Simulation summary

crystal & space group & system & measured & functional & result \\
\hline
KYZn₄P₄ (potassium yttrium zinc phosphide) & P3̄m1 & - & - & r2SCAN+rVV10 & mass density 4.26 g/cm3; signed distance to the hull of all other phases (positive above) -29 meV atom⁻¹; atomisation energy per atom 3.35 eV/atom \\
Sc13N15 & P4/mmm & - & - & r²SCAN & mass density 3.98 g/cm3; signed distance to the hull of all other phases (positive above) 48 meV atom⁻¹; atomisation energy per atom 6.41 eV/atom \\
Nb₁₆Ca₆TlRbO₃₂ & P2 & - & - & r²SCAN & mass density 5.66 g/cm3; signed distance to the hull of all other phases (positive above) 33 meV atom⁻¹; atomisation energy per atom 6.53 eV/atom; N(EF) 0.08 per eV per atom \\
InHgPSe & R3m & - & - & r2SCAN+rVV10 & mass density 6.54 g/cm3; signed distance to the hull of all other phases (positive above) 29 meV atom⁻¹; atomisation energy per atom 2.72 eV/atom \\
In₆W₄Se₁₇ (indium tungsten selenide) & P3 & - & - & vdW-DF3-opt2 & mass density 6.81 g/cm3; signed distance to the hull of all other phases (positive above) 35 meV atom⁻¹ \\
β-SiC & - & - & density = 3.16 g/cm³ (β), cohesive energy = 6.15 eV per atom (zincblende) & r²SCAN & mass density 3.22 g/cm3; signed distance to the hull of all other phases (positive above) -299 meV atom⁻¹; atomisation energy per atom 6.44 eV/atom \\
ZnMo2O4 & P2 & - & - & r2SCAN+U & mass density 6.17 g/cm3; signed distance to the hull of all other phases (positive above) 192 meV atom⁻¹ \\
Li6ZnGeSi2Te2Se8 & P21 & - & - & r2SCAN+rVV10 & mass density 3.88 g/cm3; signed distance to the hull of all other phases (positive above) 34 meV atom⁻¹; atomisation energy per atom 3.47 eV/atom \\
MnW₇Se₁₆ (manganese tungsten selenide) & P6̄m2 & - & - & r2SCAN+rVV10 & mass density 8.69 g/cm3; atomisation energy per atom 4.95 eV/atom; N(EF) 0.135 per eV per atom \\
ZnSO4 & F-43m & - & ZnSO4 (zinkosite, Pnma): density = 3.883 g/cm³ (298 K) & r²SCAN & mass density 2.27 g/cm3; signed distance to the hull of all other phases (positive above) 96 meV atom⁻¹ \\
LiFeIr₃Al intermetallic & Amm2 & - & - & r²SCAN & mass density 14.26 g/cm3; signed distance to the hull of all other phases (positive above) 70 meV atom⁻¹; atomisation energy per atom 5.66 eV/atom; N(EF) 0.30 per eV per atom \\
Pb₂Y₂O₇ (lead yttrium oxide) & Fd3̄m & - & - & r²SCAN & mass density 7.71 g/cm3; signed distance to the hull of all other phases (positive above) -35 meV atom⁻¹; atomisation energy per atom 5.39 eV/atom \\
Al2GeO4 & Ama2 & - & - & r²SCAN & mass density 3.29 g/cm3; signed distance to the hull of all other phases (positive above) 139 meV atom⁻¹; atomisation energy per atom 5.82 eV/atom \\
Sr₄MnRh₄Cu intermetallic & P2/m & - & - & r²SCAN & mass density 5.03 g/cm3; signed distance to the hull of all other phases (positive above) 66 meV atom⁻¹; atomisation energy per atom 3.81 eV/atom; N(EF) 0.80 per eV per atom \\
La₂Ce₄O₁₁ (lanthanum cerium oxide) & C2/m & - & - & r²SCAN & mass density 6.60 g/cm3; signed distance to the hull of all other phases (positive above) 27 meV atom⁻¹; atomisation energy per atom 6.92 eV/atom \\
MnTi23O48 & Cm & - & - & r2SCAN+U & mass density 3.73 g/cm3; signed distance to the hull of all other phases (positive above) 14 meV atom⁻¹ \\
Mg23ZnSb4As4N8 & Amm2 & - & - & r²SCAN & mass density 4.05 g/cm3; atomisation energy per atom 3.30 eV/atom \\
Al₂InBeAsSe₄ & P1 & - & - & r²SCAN & mass density 4.36 g/cm3; signed distance to the hull of all other phases (positive above) 37 meV atom⁻¹; atomisation energy per atom 3.75 eV/atom \\
natisite-type TiLi₂GeO₅ & - & - & - & r2SCAN+rVV10 & mass density 3.73 g/cm3; signed distance to the hull of all other phases (positive above) 16 meV atom⁻¹; atomisation energy per atom 5.51 eV/atom \\
Mg₁₁CdZn₁₂O₂₄ (magnesium cadmium zinc oxide) & Pm & - & - & r2SCAN+rVV10 & mass density 4.51 g/cm3; signed distance to the hull of all other phases (positive above) 66 meV atom⁻¹; atomisation energy per atom 4.49 eV/atom \\
LiSr₂ReO₆ (lithium strontium rhenium oxide) & I4/m & - & - & r²SCAN & mass density 6.33 g/cm3; atomisation energy per atom 5.55 eV/atom \\
MgTa2N4 & Fd-3m & - & - & r²SCAN & mass density 8.66 g/cm3; signed distance to the hull of all other phases (positive above) 32 meV atom⁻¹; atomisation energy per atom 6.52 eV/atom \\
YbPdInGa intermetallic & Pnma & - & - & r²SCAN & mass density 9.49 g/cm3; signed distance to the hull of all other phases (positive above) 7 meV atom⁻¹; atomisation energy per atom 3.58 eV/atom; N(EF) 0.79 per eV per atom \\
Ti₃₀Nb₆WN₃₉ (titanium niobium tungsten nitride) & P3̄1m & - & - & r²SCAN & mass density 6.04 g/cm3; signed distance to the hull of all other phases (positive above) 28 meV atom⁻¹; atomisation energy per atom 6.67 eV/atom; N(EF) 0.38 per eV per atom \\
L12 AlFe₃ & - & - & AlFe3 (Fm-3m): density = 6.72 g/cm³ & r²SCAN & mass density 6.70 g/cm3; signed distance to the hull of all other phases (positive above) 12 meV atom⁻¹; atomisation energy per atom 4.58 eV/atom; N(EF) 0.38 per eV per atom \\
HgRh₂S₄ (mercury rhodium sulfide) & P3̄m1 & - & - & r²SCAN & mass density 6.08 g/cm3; signed distance to the hull of all other phases (positive above) 101 meV atom⁻¹; atomisation energy per atom 3.75 eV/atom \\
Al₇BeMgLi₃Sb₄Te₈ & P1 & - & - & r2SCAN+rVV10 & mass density 4.16 g/cm3; signed distance to the hull of all other phases (positive above) 25 meV atom⁻¹; atomisation energy per atom 3.42 eV/atom \\
PtSeCl & P2/c & spin polarization neglected & - & rev-vdW-DF2 & mass density 7.41 g/cm3 \\
Zr₂O₆Te & P2₁ & - & - & r²SCAN & mass density 5.74 g/cm3; signed distance to the hull of all other phases (positive above) 90 meV atom⁻¹; atomisation energy per atom 6.18 eV/atom \\
BiSbO₃ & Pnma & - & - & r2SCAN+D4 & mass density 7.26 g/cm3 \\
MgThSbN & P6₃mc & - & - & r²SCAN & mass density 7.18 g/cm3; signed distance to the hull of all other phases (positive above) 173 meV atom⁻¹; atomisation energy per atom 4.90 eV/atom \\
FeCoB₂ (iron cobalt boride) & Pmc2₁ & - & - & r²SCAN & mass density 7.27 g/cm3; signed distance to the hull of all other phases (positive above) 41 meV atom⁻¹; N(EF) 0.32 per eV per atom \\